DFT results

the gas-phase dissociative electron attachment e⁻ + MoOCl2 → MoOCl + Cl⁻ | B2GP-PLYP-D3(BJ)//ωB97X-D3(BJ) (remark: not checked against measurements) | 0 K thermochemical threshold energy 0.93 eV
amorphous InGaZnO_x (In/Ga/Zn molar ratio 2/1/1), Zn atom (bonded to 4 O at 1.95 to 2.03 Å), melt-quench model no. 4, without defects | LAK on r2SCAN geometries (remark: such values missed their lab check; a learned potential made the glass) | ⁶⁷Zn C_Q -19.7 MHz
the reaction NH3* → NH2* + H* on Rh(111) precovered with 1.3 (Cp) per nm², 1.57 nm² cell | r2SCAN+rVV10//rev-vdW-DF2 (remark: not checked against measurements; the slab's lower magnetic state isn't used) | Δ_rE for separately adsorbed species -0.03 eV
clean Ru(0001), reaction Hf(OtBu)4 → Hf(OtBu)3* + OtBu* (Hf(OtBu)4 = tetrakis(tert-butoxo)hafnium) at a full inhibitor layer of bis(dimethylamino)dimethylsilane (bound by SiMe2(NMe2)2 → SiC6H17N2* + ½ H2; 1.9 per nm²), less one molecule per cell,, 10 Pa gas pressure, 1.57 nm² cell | transition-state theory on optB88-vdW//r2SCAN+rVV10 (remark: not checked against measurements; a product has no bond to the surface, and might desorb; the product can fall back, so it assumes a further step that takes 1 s; with estimated vibrations) | log10 of the net rate per site in s⁻¹ at 150 °C, ignoring competing reactions -24.1 | log10 of the net rate per site in s⁻¹ at 250 °C, ignoring competing reactions -21.0 | log10 of the net rate per site in s⁻¹ at 350 °C, ignoring competing reactions -20.5
adsorbed CF on amorphous SiO₂ at an OH coverage of 4.1 groups per nm², intact molecule, surface coverage 0.69 nm^-2 | ωB97M-V//r2SCAN+rVV10 (remark: the same calculation in r2SCAN+rVV10 missed its lab check; one small patch, and a learned potential made the glass; the surface is metastable, as it has a lower form; at best metastable, as a reacted form is lower in r2SCAN+rVV10) | adsorption energy E_ads (negative = exothermic) -0.26 eV
gaseous ZnEt(NEt2), name: (diethylamido)(ethyl)zinc | binary-encounter-Bethe (BEB) theory on Hartree-Fock orbitals with an ωB97M-V threshold (remark: not checked against measurements) | total electron impact ionisation cross-section at 50 eV 20.1 Å² | total electron impact ionisation cross-section at 70 eV 21.4 Å² | total electron impact ionisation cross-section at 100 eV 21.0 Å² | total electron impact ionisation cross-section at 200 eV 17.0 Å² | total electron impact ionisation cross-section at 500 eV 10.3 Å² | total electron impact ionisation cross-section at 1000 eV 6.37 Å²
C-type Y₂O₃, Pdᵢ center | r2SCAN | Bader charge on Pd for defect charge state q = +4 1.22 e | Bader charge on Pd for defect charge state q = +3 0.95 e | Bader charge on Pd for defect charge state q = +1 0.35 e | Bader charge on Pd for defect charge state q = 0 -0.14 e | Bader charge on Pd for defect charge state q = -2 -1.03 e | Bader charge on Pd for defect charge state q = -3 -1.06 e
amorphous HfO₂ with 6.7 F/nm², ligand transfer F* + SiHCl(CH3)2 → Cl* + SiHF(CH3)2, which hands Cl to a top Hf atom (originally bonded to 5 F and 1 O), 1.19 nm² slab cell | rev-vdW-DF2//r2SCAN+rVV10 (remark: not checked against measurements; one patch of a glass that a learned potential made; the surface is metastable, as it has a lower form) | E_ads before reaction (negative = bound) -0.85 eV | energy of reaction between the separated reactants and the separated products -0.10 eV | ΔE from separated reactants to adsorbed products, prior to desorption -0.53 eV | energy to desorb the gaseous product 0.43 eV
reaction Al(N(CH3)2)3I* → Al(N(CH3)2)2I* + N(CH3)2* on Al-terminated θ-CuAl2(001) | RPBE//rev-vdW-DF2 (remark: DFT didn't follow the whole path) | transition-state energy relative to the adsorbed reactant 0.52 eV
CaTiO₃ with the perovskite structure, (001) film coherently strained to LaNiO₃, space group P21/m | LDA (remark: not checked against measurements) | energy of the strained cell relative to the stress-free cell 0.4 meV per formula unit | mean biaxial stress (negative if compressive) -0.6 GPa | imposed biaxial strain (positive values are tensile) -0.22 %
Si(100)-(2×1):H with one H bonded to each Si of every dimer, band of the Si-H stretch of SiH bonded to three Si (one mode per cell) at the reacting site after the step Si-H* + MoO2Cl2 → Si-MoO2Cl* + HCl, 1.2 nm² per periodic cell | PBEsol (remark: not checked against measurements; the product may have lower forms; rough, from few k-points) | IR intensity per cell summed over both in-plane directions 7.0 km/mol
Si0.5Ge0.5(100), with OH on each dimer's Si and H on its Ge, on alternate sides of the row, band of the O-H stretch of OH bonded to Si (4 modes per cell), 1.2 nm² cell | rev-vdW-DF2 (remark: one random arrangement of the alloy) | average bond length for the stretching mode 0.973 Å
Mg + Ga system (two neutral atoms in free space), most stable electronic state found within the spin-unrestricted approach | scalar-relativistic CCSD(T) (remark: unlike r2SCAN's) | number of unpaired electrons (n_α − n_β) at r = 1.8 Å 1
YAl3N4 (space group Cm), Ru on Al's site, an ordered alloy, on the 2a site with 4 N neighbours at a mean 1.95 Å | HSE06 | PL band width W(300 K) for hole capture by the 0 state 0.56 eV
monoclinic ZrO₂(-111), hydroxylated (4.5 bridging OH per nm²), reaction O-H* + MoO2Cl2 → O-MoO2Cl* + HCl at a full inhibitor layer of butanal (bound by butanal + H* → C4H9O*; 3.0 per nm²), less one molecule per cell,, in-plane cell area 1.33 nm² | rev-vdW-DF2//r2SCAN+rVV10 (remark: not checked against measurements; from a constrained structure, not a true saddle; the products lie above the transition state) | ΔE_TS (vs. separated reactants) -1.07 eV | inhibitor-induced shift in transition-state energy (inhibited minus uninhibited surface, each at its best site) 0.64 eV
polar dissociation of an isolated SiHClI molecule to SiHI⁺ and Cl⁻ by electron impact | PBE0-D3(BJ)//ωB97X-D3(BJ) (remark: not checked against measurements) | 0 K thermochemical threshold energy 8.60 eV
an extra Y atom in hydrogenated amorphous silicon carbonitride (SiCN:H) with 39% H, charge +2, mean over cells' lowest sites | r2SCAN (remark: this method missed its lab check; the glass is a bond-switching model; charge or spin leaves the guest in some cells) | d_NN of Y 2.21 Å
rhombohedral Sc₇Cl₁₂ (space group #148) | r2SCAN+rVV10//rev-vdW-DF2 (remark: not checked against measurements; has imaginary modes; its phonons are doubtful; open d shells are described poorly without a U; counts from a magnetic state of an element, which rev-vdW-DF2 finds nonmagnetic) | enthalpy of formation at 298 K from solid Sc and Cl₂ gas at 1 bar (harmonic approximation) -2.145 eV per atom
SiHBr_ads → SiH_ads + Br_ads on silicon-terminated tetragonal WSi₂(112) | harmonic transition-state theory on optB88-vdW//rev-vdW-DF2 (remark: the same calculation in rev-vdW-DF2 missed its lab check on barriers; the surface itself rearranges) | log10 of the forward rate constant in s⁻¹ at 200 °C 10.7 | log10 of the forward rate constant in s⁻¹ at 300 °C 11.0 | log10 of the forward rate constant in s⁻¹ at 400 °C 11.2
clean GaSb(110), surface Sb atom (bonded to 3 Ga; level with the surface's top heavy atom; one of 6 alike) | r2SCAN ΔSCF on r2SCAN+rVV10 geometries (remark: the substrate's Sb line converged slowly; less sure, as electrons probably drifted into a level that the hole pulls down) | Sb 3d5/2 chemical shift referenced to the substrate's own Sb 3d5/2 line -0.29 eV | final-state contribution to the Sb 3d5/2 core-level shift relative to the substrate peak 0.09 eV
rhombohedral Pb₂ZrTiO₆ (space group #160), Si_{Ti} center | r2SCAN (remark: this charge state isn't settled) | shortest Si–O bond length, q = +3 1.68 Å | off-center distance of the Si dopant, charge state +3 0.47 Å | shortest Si–O bond length, q = +1 1.77 Å | off-center distance of the Si dopant, charge state +1 0.20 Å | shortest Si–O bond length, q = 0 1.80 Å | off-center distance of the Si dopant, charge state 0 0.08 Å
LuAu4 (space group I4/m), r2SCAN structure | r2SCAN with spin–orbit coupling + Boltzmann transport with a constant mean free path (remark: not checked against measurements) | relative resistivity change in a transverse magnetic field (orbital effect, averaged over three axes, B times mean free path of 100 T nm) 1.0 % | relative resistivity change in a transverse magnetic field (orbital effect, averaged over three axes, B times mean free path of 1000 T nm) 31 % | longitudinal orbital MR (three-axis average, field × mean free path = 100 T nm) 0.68 % | longitudinal orbital MR (three-axis average, field × mean free path = 1000 T nm) 20 %
amorphous GaZnO_x (Ga/Zn = 1/2), O atom (bonded to 1 Ga and 3 Zn; 3.15 Å from the defect) at an O vacancy (charge 0; the missing O was bonded to 2 Ga and 1 Zn; nearest metals Ga at 1.6 Å, Ga at 1.6 Å, Zn at 2.9 Å, Zn at 3.4 Å and Zn at 3.4 Å) | r2SCAN (remark: such values missed their lab check; a learned potential made the glass; includes a lasting rearrangement of the glass) | ¹⁷O C_Q 2.92 MHz | quadrupole asymmetry parameter η 0.67
4H-SiC (space group #186), (Oᵢ–O_{C}) defect complex, 4H polytype, charge +1, spin 1/2, on the hexagonal site of C, about Cs symmetry, nucleus: O with 1 C at 1.43 Å and 1 Si at 1.59 Å, part of the defect, 2.39 Å from the atom with the most spin | PBEsol on HSE06 geometries (remark: this charge is never the stable one) | Fermi contact hyperfine coupling a_iso of ¹⁷O -27.8 MHz | A_dip(¹⁷O) (A∥ = A_iso + 2A_dip) -3.29 MHz | eQV_zz/h at the ¹⁷O nucleus -7.87 MHz | spin density integrated over the atom's Voronoi cell 0.028 electrons
zinc-blende GaAs (space group F-43m), vacancy of Ga, charge -1, spin 1, about C3v symmetry, nucleus: As with 4 Ga at 2.45 to 2.47 Å, 4.12 Å from the atom with the most spin, mean of 3 alike | r2SCAN on HSE06 geometries (remark: probably depends on the cell's size) | ⁷⁵As NQCC 8.55 MHz | spin density integrated over the atom's Voronoi cell 0.031 electrons
bare Cu(111), reaction RuO4 → RuO3* + O* at a full inhibitor layer of butanoic acid (bound by nPrCOOH → C4H7O2* + ½ H2; 6.1 per nm²), less one molecule per cell,, 1.48 nm² cell, gas at 10 Pa | transition-state theory on rev-vdW-DF2//r2SCAN+rVV10 (remark: not checked against measurements; from a constrained structure, not a true saddle; the adsorbed precursor is ionized, so this holds only at about one per cell; the inhibitors move aside, over an unknown barrier; the rate leaves out the wait in a deeper state, so may be far too fast; the top may be a constrained point on the way into the layer; with estimated vibrations) | Arrhenius activation energy of the reaction from the adsorbed state at 250 °C 0.33 eV | log10 of the rate constant from the adsorbed state in s⁻¹ at 250 °C 8.9
interstitial B inside the layer in free-standing monolayer 2H-WS2 | r2SCAN+rVV10 (remark: the same atoms are lower as another defect; not checked against measurements) | binding energy of the free neutral atom to the sheet (positive if bound) 2.05 eV
Co at the Σ3 (111)[1-10] STGB in bcc W, interstitial dopant, areal concentration 5.75×10¹⁸ m⁻² | r2SCAN | shortest Co–W interatomic distance 2.30 Å | cobalt solute charge by Bader partitioning -0.69 e | increase in normal expansion over the pure, solute-free grain boundary 0.47 Å
the aqueous half-reaction [Co(SO4)(H2O)5]⁺ + e⁻ ⇌ [Co(SO4)(H2O)5], ligand, in any protonation state: sulfate | PBE0-D3(BJ)/SMD//B3LYP-D4 with no outer waters and a literature proton hydration energy (remark: the same calculation in ωB97M-V/SMD missed its lab check; the method's mean absolute error on like measurements is 0.38 V) | E⁰ vs. standard hydrogen electrode 2.30 V
TaN(10-11) surface reaction CH₂CCH* → CHCCH* + H* (ε phase, N-terminated slab) | optB88-vdW//rev-vdW-DF2 (remark: not checked against measurements) | Δ_rE for separately adsorbed species 0.27 eV
amorphous InGaZnO_x (In/Ga/Zn molar ratio 4/2/3), O atom (neighbours Ga at 1.83 Å (which has 4 O), Zn at 2.11 Å (5 O), In at 2.18 Å (5 O), In at 2.32 Å (5 O); 3.04 Å from the defect) at an O vacancy holding one H (charge -1; as H on metal; the missing O was bonded to 2 In and 1 Zn; nearest metals In at 1.7 Å, In at 2.1 Å, Zn at 2.1 Å, In at 3.4 Å and In at 3.5 Å) | LAK on r2SCAN geometries (remark: such values missed their lab check; a learned potential made the glass; metals trap two of the electrons, and in HSE06 such forms are almost never as stable as charge +1) | ¹⁷O C_Q 3.08 MHz | quadrupole asymmetry parameter η 0.50
cubic Al₃Sc (space group #221), vacancy-assisted W migration, replacing aluminum, with an aluminum-site vacancy as its partner | r2SCAN | net atomic charge of W from Bader analysis, lowest-energy state -2.06 e | magnetic moment of the tungsten atom in the minimum-energy configuration 0.0 μ_B | ground-state relaxation volume 1.2 Å^3 | shortest W–Al interatomic distance in the most stable configuration 2.77 Å | shortest W–Sc interatomic distance in the most stable configuration 2.88 Å